Computed values

Mn3STe2 (P3m1) / MACE-MPA-0 (machine-learned potential) / energy of formation -0.23 eV per atom
NbRu4Al3 (I4/mmm) / PBEsol / energy of formation -0.64 eV per atom
Zr2AlB (R-3m) / MACE-MPA-0 (machine-learned potential) / energy of formation -0.41 eV per atom
Cr3Si-type Nb3Pt / PBEsol / energy of formation -0.42 eV per atom
ordered Zr0.5Ti2.5C2 (P3m1) / PBEsol / energy of formation -0.75 eV per atom
CsNbCl6 (F-43m) / LDA / energy of formation -1.97 eV per atom
Hf2BiSb3 (Fmm2) / MACE-MPA-0 (machine-learned potential) / energy of formation -0.35 eV per atom
SbAl3N2P2 (P3m1) / PET-OMat-S (machine-learned potential) / energy of formation -0.41 eV per atom
CaIrFeGe2 (I-4m2) / LDA / energy of formation -0.55 eV per atom
CaGa2Sb (P4/mmm) / SevenNet-l3i5 (machine-learned potential) / energy of formation -0.40 eV per atom
NaErO2 (I4_1/amd) / r²SCAN / energy of formation -3.15 eV per atom
KCaNb2O6 (Cmmm) / HSE06 (remark: doubtful: it includes the strain energy of another functional's geometry) / energy of formation -2.80 eV per atom
KCd2Hg2Sb3 (R-3m) / PBEsol / energy of formation -0.10 eV per atom
Sc2ZnSb4 (P-4m2) / r²SCAN / energy of formation -0.56 eV per atom
Cd2Hg2SeTe3 (P3m1) / AM05 (remark: doubtful: it includes the strain energy of another functional's geometry) / energy of formation -0.29 eV per atom
MnGaO3 (P6_3/mmc) / SCAN (remark: doubtful: it includes the strain energy of another functional's geometry) / energy of formation -2.01 eV per atom
Mn3FeCo2Ni6 (Pmm2) / r²SCAN (remark: doubtful: the cell isn't fully relaxed) / energy of formation -0.14 eV per atom
Cu2MgGeSe4 (I-4) / r²SCAN / energy of formation -0.58 eV per atom
PdCu4Ag2In2 (C2/m) / SOGGA / energy of formation -0.07 eV per atom
V2NbIr3 (P4/mmm) / PBEsol / energy of formation -0.51 eV per atom
C3Te2 (Cmce) / HSE06+D3(BJ) (remark: doubtful: it includes the strain energy of another functional's geometry) / energy of formation 1.24 eV per atom
CaClI (C2/m) / rev-vdW-DF2 / energy of formation -2.29 eV per atom
Au4Hg3 (Immm) / optB88-vdW (remark: doubtful: it includes the strain energy of another functional's geometry) / energy of formation -0.07 eV per atom
Ru3Te2 (R32) / LDA / energy of formation 0.54 eV per atom